DFT results

Task: estimate the DFT-r2SCAN result for Pd9Al2In in #71.
Answer: Al–neighbour distance averaged over the 12 closest atoms 2.758 Å